Co5/Ag(111), unreacted with the surface | r2SCAN+rVV10 (remark: this method missed its lab check) | energy of the heaped or upright form less the flat-lying form: -0.04 eV
Ti6/Cu(100), unreacted with the surface | RPBE (remark: the same calculation in r2SCAN+rVV10 missed its lab check; a larger cell may hold a lower, longer shape; rests on an intact structure that is metastable against reacting with the surface; its magnetic state differs between methods) | energy of the heaped or upright form less the flat-lying form: -0.01 eV
Sb4 cluster adsorbed on clean AlN(10-10), unreacted with the surface | r2SCAN+rVV10 (remark: this method missed its lab check) | energy of the heaped or upright form less the flat-lying form: 1.26 eV
Pt2/Al(111), unreacted with the surface | RPBE (remark: the same calculation in r2SCAN+rVV10 missed its lab check) | energy of the heaped or upright form less the flat-lying form: 3.32 eV
a 6-atom Sb cluster on monolayer WS2, unreacted with the surface | r2SCAN+rVV10 (remark: this method missed its lab check; the flat form isn't level) | energy of the heaped or upright form less the flat-lying form: -1.92 eV
Fe_6/graphene, unreacted with the surface | rev-vdW-DF2 (remark: the same calculation in r2SCAN+rVV10 missed its lab check) | energy of the heaped or upright form less the flat-lying form: -2.08 eV
a 5-atom Cu cluster on θ-TaN(0001), with a full layer of NH in the places of the next N, unreacted with the surface | RPBE (remark: the same calculation in r2SCAN+rVV10 missed its lab check; a lower flat form between the capping groups may have been missed; an idealized termination) | energy of the heaped or upright form less the flat-lying form: -0.78 eV
a 3-atom Ir cluster on bare rutile TiO2(110), unreacted with the surface | rev-vdW-DF2 (remark: the same calculation in r2SCAN+rVV10 missed its lab check; depends on the slab's thickness) | energy of the heaped or upright form less the flat-lying form: -0.02 eV
Cu_5 on ML 1T-SnS₂, unreacted with the surface | r2SCAN+rVV10 (remark: this method missed its lab check; rests on an intact structure that is metastable against reacting with the surface; the flat form may be barely stable, or a saddle; the flat form isn't level) | energy of the heaped or upright form less the flat-lying form: -0.34 eV
a 6-atom Rh cluster on monolayer MoSe2, unreacted with the surface | PBEsol (remark: the same calculation in r2SCAN+rVV10 missed its lab check; the flat form isn't level) | energy of the heaped or upright form less the flat-lying form: -0.81 eV
2-atom Au nanocluster on Ru(0001) with O occupying 25% of the hcp hollows in a (2×2) superstructure, unreacted with the surface | RPBE (remark: the same calculation in r2SCAN+rVV10 missed its lab check) | energy of the heaped or upright form less the flat-lying form: 0.48 eV
Pt3 cluster adsorbed on clean TiN(100), unreacted with the surface | PBEsol (remark: the same calculation in r2SCAN+rVV10 missed its lab check) | energy of the heaped or upright form less the flat-lying form: -0.48 eV